Within r2SCAN, MnCo3Si4 (space group R3) is found to have a calculated band gap of 0.00 eV. Within the RPA on the volume (on r2SCAN's orbitals), ZrCuAl (space group Imma) is found to have a volume by the RPA of 16.18 Å³ per atom. Cu2GaAlS4 (space group I-4) was studied in HSE06, where its calculated least direct gap equals 2.61 eV, its density equals 3.88 g/cm³ and its energy above competing phases equals 1 meV/atom. LiMnIrH6 (space group F-43m) was studied in r2SCAN, where its formation energy equals -0.34 eV/atom. LiSnSe2 (space group Cm) was studied in r2SCAN+rVV10, where its volume equals 25.9 Å³/atom. Sr2Sn (space group Pnma) (light: 638, lifetime: 1, gap: HSE06, bands: semilocal, shift: -0.09) was studied in AMSET (on r2SCAN's bands) (remark: with an input set by hand), where its mobility of electrons in the cell equals 143.9 cm²/(V s) and its mobility of holes in the cell equals 41.9 cm²/(V s). MnCu3 (space group Pm-3m) was studied in r2SCAN+DMFT at 600 K with a fixed double counting, where its magnetic ions' share of the states at the poorer edge of the gap by DMFT, taken as 0 if there is no gap or a wide band sets it equals 0.00 % and its mean lasting moment of the Mn atoms by DMFT equals 3.58 μB. POBr3 (space group Pnma) was studied in DD-r2SCANH with spin-orbit coupling, where its calculated band gap equals 6.11 eV. BaMg2RhH8 (space group P42/mmc) was studied in r2SCAN, where its volume equals 11.0 Å³/atom. Au2BrCl3 (11-1) (space group P-1) was studied in r2SCAN+rVV10, where its surface energy equals 0.25 J/m2. Within r2SCAN+rVV10, KLa2CuSe4 (130) (space group Cmcm) is found to have a surface energy of 0.51 J/m2. Mg3ZnS4 (331) (space group P-43m) was studied in r2SCAN, where its surface energy equals 0.82 J/m2. Y2Te5O13 (space group P-1) was studied in r2SCAN+U, where its calculated least direct gap equals 3.53 eV. Within r2SCAN, BiScO4 (space group P2/c) (remark: the crystal is unstable) is found to have an energy to give off O2 of -0.49 eV per molecule. Within a photovoltaic cell's simulation (drift-diffusion, with G0W0's gap and AMSET on r2SCAN's bands), half-Heusler ScRhTe (light: 520, lifetime: 1, gap: G0W0, bands: semilocal) is found to have a cell efficiency under the laser at 520 nm of 8.04 %, an open-circuit voltage under the laser at 520 nm of 0.30 V, a short-circuit current per watt under the laser at 520 nm of 418 mA/W and a fill factor under the laser at 520 nm of 63 %. LaRuSi3 (space group I4mm) was studied in r2SCAN, where its volume equals 18.1 Å³/atom. antiperovskite Co3SnC (space group Pm-3m) was studied in r2SCAN, where its largest atomic moment equals 0.97 μB, its magnetisation equals 0.60 T, its size of the spin polarisation at Fermi level equals 43 % and its lead of parallel spins over the best other order equals 46 meV per magnetic atom. Re3Co (space group P63/mmc) was studied in r2SCAN, where its density equals 18.93 g/cm³, its energy above competing phases equals -9 meV/atom, its cohesive energy equals 6.85 eV/atom and its states at Fermi level equals 0.68 per eV per atom. HgIn2Te2 (space group Ibam) was studied in the RPA on formation and cohesion (on r2SCAN's orbitals) (remark: from fcc In), where its formation energy by the RPA equals -0.10 eV per atom. Within r2SCAN, Nb4FeP (space group P4/mcc) is found to have a formation energy of -0.36 eV/atom. Within r2SCAN, Zn4SeS3 (space group R3m) is found to have a calculated band gap of 2.14 eV. Zr4C3N (space group R-3m) was studied in r2SCAN, where its volume equals 12.8 Å³/atom. rock-salt CoH was studied in OFR2, where its net magnetic moment equals 0.60 μB/atom. Within r2SCAN+rVV10, MnFe2B4 (space group Immm) is found to have a largest atomic moment of 2.38 μB, a magnetisation of 0.00 T, a size of the spin polarisation at Fermi level of 0.00 % and a lead of parallel spins over the best other order of -32 meV per magnetic atom.